At the HSE06 on r²SCAN geometries level, an O atom (bonded to 1 In, 2 Ga and 1 Zn; 2.88 Å from the defect) at an O vacancy holding one H (charge +1; as H on metal; the missing O was bonded to 1 In, 1 Ga and 1 Zn; nearest metals Zn at 2.0 Å, Ga at 2.0 Å, In at 2.5 Å, Ga at 2.7 Å and Ga at 3.1 Å) in amorphous InGaZnO4 (remark: such values missed their lab check; a learned potential made the glass) shows a NQCC C_Q for ¹⁷O of 3.72 MHz.